InGaZnO4:Ce (R3m, 11.1% substitution on the Ga site, [Ce] = 1.4×10²¹ cm⁻³), layered Ga/Zn ordering, periodically repeated neutral impurities, r2SCAN lattice of the pure host crystal, spin-orbit coupling not included by LAK on r2SCAN geometries (remark: not checked against measurements; dopant states pin the Fermi level, so the carrier count is an estimate) → mean energy of the second-lowest majority-spin Ce f level in the conduction band (above the valence band edge) 3.93 eV, bottom of the second-lowest majority-spin Ce f level in the conduction band (above the valence band edge) 3.78 eV, top of the second-lowest majority-spin Ce f level in the conduction band (above the valence band edge) 4.20 eV, filling of the second-lowest majority-spin Ce f level in the conduction band 0.0 %, share on Ce of the second-lowest majority-spin Ce f level in the conduction band 90 %